{"compound": "Fe5CoNi6", "space_group": "Immm", "system": "on the lattice of Fe5CoPt6", "method": "DFT (PBEsol)", "magnetic moment [μB/atom]": 1.69}